r2SCAN gives the Sn atom at the Σ3 twist boundary on the (110) plane of bcc Mo (one solute per 0.84 nm² of GB, occupying the Mo site that is most compressed) (remark: this method missed its lab check) a segregation energy relative to a substitutional site in bulk Mo (negative = favorable segregation) of 0.12 eV.